Calculated properties

At the LDA level, the (11-20) surface plane of InGaSb2 (indium gallium antimonide) (P3m1) (film thickness 4.5 Å) (remark: doubtful: it includes the strain energy of another functional's geometry) shows a surface energy of 0.4 J/m².
According to GGA-PBEsol, Eu2SeS (P4/mmm) (remark: doubtful) has a density of states within about 0.4 eV of the Fermi level of 0.919 states/eV per atom and a spin polarisation near the Fermi level of 81.01 %.
According to LDA, a neutral Al vacancy (next to 6 Al, 1 Cu and 4 Ni) in PtNi2Cu2Al5 (P3m1) (30-atom cell) has a mean outward shift of the defect site's first shell of neighbours of -0.096 Å and a largest shift of a host atom of 0.347 Å.
According to LDA, the (11-20) surface of CoCu (R-3m) (8.6 Å film) has a net magnetic moment of 0.8 μB per atom.
According to PBE+D3(BJ), a 2D slab of CuTe2Cl (P2_1/c) (2-layer-thick film) has a computed smallest direct gap of 0.692 eV.
According to GGA-PBEsol, neutral interstitial boron (B_i) in LaBN2 (P-1) (supercell size: 24 atoms) has a net spin moment of the cell of 0.999 μB and a largest spin moment on one atom of 0.070 μB.
At the GGA-PBEsol level, a (001)-oriented Mg6SiGe2 surface (Immm) (film thickness 20.2 Å) shows an electron affinity of 3.8 eV.
At the GGA-PBEsol level, a neutral aluminum vacancy (V_Al) (site 1 of 3) in Ga4Al3As7 (gallium aluminum arsenide) (Cm) (supercell size: 42 atoms) shows a largest spin moment on one atom of 0.110 μB.
At the GGA-PBEsol level, the (010) surface plane of MgCdHgTe3 (magnesium cadmium mercury telluride) (Imm2) (film thickness 6.9 Å) shows an ionization potential of 5.2 eV.
At the GGA-PBEsol level, K substituting for Rb in RbMgH3 (Pm-3m) (1 in 8) shows a computed widest gap near the Fermi level of 2.150 eV and a computed gap between filled and empty levels of 2.150 eV.
At the GGA-PBEsol level, a (110)-oriented HfSi2C3 surface (Cmc2_1) (film thickness 9.9 Å) shows a computed band gap of 0.6 eV.
At the PET-OMat-S (machine-learned potential) level, a neutral N vacancy (next to 3 Al and 1 Ga) in ScGaAl2N4 (Pm) (32-atom cell, from the pure elements) shows a formation energy of 3.9 eV.
At the HSE06 level, InGaAs2 (P3m1) shows a computed smallest direct gap of 0.449 eV. Experiment gives Ga0.5In0.5As (alloy, F-43m) a band gap of 0.72 eV (polycrystal, 300 K, direct, n = 5e16 to 2.5e18 cm-3, photoconductivity).
At the GGA-PBEsol level, a magnesium substitutional on aluminum (Mg_Al) in rock-salt AlN (site fraction 1/16) shows a substitution energy of 2.2 eV.
At the MACE-MPA-0+D3(BJ) (machine-learned potential) level, a neutral selenium vacancy (V_Se) (site 6 of 6) in Bi4Se3Te3 (Pm) (relative to the pure elements, supercell of 40 atoms) shows a formation energy of 1.5 eV.
According to GGA-PBE, a (010)-oriented orthorhombic NiGe surface (Pnma) (film thickness 7.0 Å) has a work function of 4.6 eV.
At the r²SCAN level, a silver substitutional on germanium (Ag_Ge) in argutite (GeO2) (site fraction 1/8) (remark: doubtful) shows a net spin moment of the cell of 0.500 μB and a largest spin moment on one atom of 0.203 μB.
According to r²SCAN, a (010)-oriented Al2AsP surface (Pmc2_1) (film thickness 6.8 Å) has an ionization potential of 5.6 eV.
According to r²SCAN, IrCu5 intermetallic (C2/m) has a density of states within about 0.2 eV of the Fermi level of 0.538 states/eV per atom.
According to GGA-PBEsol, a vanadium substitutional on tin (site 2 of 3) in HfSn3O8 (hafnium tin oxide) (Pmmm) (site fraction 1/6) (remark: doubtful) has a computed widest gap near the Fermi level of 0.936 eV.
According to MACE-MPA-0 (machine-learned potential), RbNaO2 (rubidium sodium oxide) (Pmmn) has a shear modulus (Hill average) of 12.97 GPa, a Young's modulus (Hill average) of 34.27 GPa, a highest zone-centre vibration of the computed cell of 814.9 cm⁻¹, a Poisson's ratio (Hill average) of 0.321, a longitudinal speed of sound in a polycrystal of 3.938 km/s and a transverse speed of sound in a polycrystal of 2.022 km/s.
At the bond-order (force field) level, the (11-20) surface of CdZnTe2 (R3m) (9.0 Å film) shows a surface energy of 0.6 J/m².
According to r2SCAN+D3(BJ), TeSe11 (C2) has a formation energy of 0.0 eV per atom.
According to revPBE, an yttrium substitutional on strontium (Y_Sr) in SrAl4 intermetallic (I4/mmm) (site fraction 1/5) has a density of states within about 0.4 eV of the Fermi level of 0.338 states/eV per atom.
At the LDA level, NiB (nickel boride) (Cmcm) shows a density of states within about 0.2 eV of the Fermi level of 0.283 states/eV per atom and a mean Fermi velocity of 4.583 10⁵ m/s.
At the GGA-PBE level, a manganese substitutional on nickel (Mn_Ni) (site 1 of 2) in CoNi3Si8 (cobalt nickel silicide) (Pmmm) (site fraction 1/6) shows a density of states within about 0.4 eV of the Fermi level of 0.280 states/eV per atom.
According to r2SCAN+rVV10, a 2D slab of PtMoS3Se (Pm) (2-layer-thick film) has a computed smallest direct gap of 0.417 eV.
According to r2SCAN+D3(BJ), a neutral hydrogen vacancy (V_H) (site 1 of 2) in α-LiH2N (supercell size: 32 atoms) has a computed widest gap near the Fermi level of 1.894 eV and a computed gap between filled and empty levels of 1.574 eV.
According to PET-OMAD-S (machine-learned potential), TiWO5 (Pmn21) has a lowest optical phonon at the zone centre (negative if imaginary) of 26.25 cm⁻¹.
At the r²SCAN level, Sc2InAlO6 (scandium indium aluminum oxide) (R3) shows a lattice constant a of 5.259 Å and a lattice constant c of 13.87 Å.
At the PET-OMAD-S (machine-learned potential) level, a neutral Tl vacancy in Ti3TlC (Pm-3m) (35-atom cell, from the pure elements) shows a formation energy of 2.8 eV.
According to AM05, Ag2CuAl2 intermetallic (Immm) has a volume of 15 Å³ per atom.